Calculations on La3IrNi2Sn3 in P31m with DFT-r2SCAN yield a lattice constant a of 7.484 Å and a unit-cell edge length c of 4.185 Å.